TeS2 (space group P-3m1)
functional: r2SCAN+rVV10
mean Bader charge (Te): 1.23 e
mean Bader charge (S): -0.61 e

C8H10N4O5 (space group P-1)
functional: r2SCAN+rVV10
mean Bader charge (C): 0.57 e
mean Bader charge (H): 0.28 e
mean Bader charge (O): -0.85 e
mean Bader charge (N): -0.78 e

C10H10FNO3S (space group P-1)
functional: r2SCAN+rVV10
mean Bader charge (C): 0.31 e
mean Bader charge (H): 0.14 e
mean Bader charge (O): -1.24 e
mean Bader charge (N): -1.36 e
mean Bader charge (S): 1.25 e
mean Bader charge (F): -0.69 e

rubidium calcium cadmium telluride Rb2CaCd2Te4 (space group C2/m)
functional: r2SCAN+rVV10
mean Bader charge (Rb): 0.80 e
mean Bader charge (Ca): 1.48 e
mean Bader charge (Cd): 0.53 e
mean Bader charge (Te): -1.03 e

Pd3As2S8 (space group P-3m1)
functional: r2SCAN+rVV10
mean Bader charge (Pd): 0.40 e
mean Bader charge (As): 1.15 e
mean Bader charge (S): -0.44 e

C20H12F4N2 (space group P2_1/c)
functional: r2SCAN+rVV10
mean Bader charge (C): 0.22 e
mean Bader charge (H): 0.08 e
mean Bader charge (N): -1.27 e
mean Bader charge (F): -0.69 e

Ta-Nb-Ru compound TaNb2Ru (space group P4/mmm)
functional: DFT (r2SCAN)
mean Bader charge (Ta): 0.06 e
mean Bader charge (Nb): 0.64 e
mean Bader charge (Ru): -1.34 e

Ca-Pt-Al compound Ca3Pt7Al2 (space group R-3m)
functional: DFT (r2SCAN)
mean Bader charge (Ca): 1.43 e
mean Bader charge (Pt): -1.21 e
mean Bader charge (Al): 2.09 e

Cs4PCl (space group R-3m)
functional: r2SCAN+rVV10
mean Bader charge (Cs): 0.68 e
mean Bader charge (P): -1.83 e
mean Bader charge (Cl): -0.89 e

yttrium uranium fluoride YUF6 (space group Fm-3m)
functional: r2SCAN+U
mean Bader charge (Y): 2.42 e
mean Bader charge (U): 2.42 e
mean Bader charge (F): -0.81 e

gold tin arsenide AuSnAs2 (space group C2/m)
functional: DFT (r2SCAN)
mean Bader charge (Au): -0.56 e
mean Bader charge (Sn): 0.71 e
mean Bader charge (As): -0.08 e

Ca-Al compound Ca2Al3 (space group Fdd2)
functional: DFT (r2SCAN)
mean Bader charge (Ca): 1.31 e
mean Bader charge (Al): -0.87 e